* ordered Mg0.5Zn0.5S in P-4m2, point defect Sb_Zn, substituted fraction x = 1/8: DD-r2SCANH computed ε(lowest unoccupied) − ε(highest occupied) 1.907 eV, total magnetic moment per cell 1 μ_B, maximum local spin moment 0.322 μ_B
* Nb2VSi2 (100) surface in P4/mbm, 13.0 Å thick: BEEF-vdW work function 4.43 eV
* SrZn2GaPb in Fmm2: r²SCAN a-axis lattice constant 6.309 Å, lattice constant b 6.315 Å, c 11.59 Å, calculated density 7.123 g/cm3, mean nearest-neighbour (NN) spacing 2.788 Å, mean separation ⟨d⟩ between lead and its 5 closest neighbors 2.815 Å
* InTe in Fm-3m, Al substituting for In, 1 in 16: r²SCAN substitution energy 0.37 eV
* ordered Cd0.4Zn0.6S0.4Se0.6 in Imm2, point defect S_Se[0] (next to 4 Zn), calculated in a cell of 30 atoms: r²SCAN mean outward displacement of first-shell atoms from the defect site -0.088 Å, max. displacement of host atoms 0.096 Å
* WAl3 in C2/m, neutral Al vacancy (site 1 of 6), 32-atom cell: HSE N(E) within ~0.4 eV of E_F 0.250 states/eV per atom
* Ti4InGeC2 in P-6m2, neutral In vacancy, 32-atom cell: r2SCAN+rVV10 N(E) within ~0.4 eV of E_F 0.485 states/eV per atom
* FeRhCo2N in P2/m: r²SCAN N(E) within ~0.4 eV of E_F 0.660 states/eV per atom, spin polarization around the Fermi energy -69.06 %, maximum local spin moment 2.951 μ_B
* Sr2TeBr2 in R-3m: rVV10 CBM effective mass 0.56 mₑ
* RbSr2BiO5 in Immm, point defect N_O (6-fold site), substituted fraction x = 1/20: HSE computed maximum gap around the Fermi energy 2.553 eV, computed ε(lowest unoccupied) − ε(highest occupied) 2.553 eV, total magnetic moment per cell 1 μ_B, maximum local spin moment 0.757 μ_B
* Cu4GaP10 in R3m, point defect Cu_i[0], calculated in a cell of 30 atoms: DFT-LDA N(E) within ~0.4 eV of E_F 0.236 states/eV per atom
* ordered Mg0.25Zn0.75O in Pmmm: MS-B86bl atomic volume 10.0 Å³/atom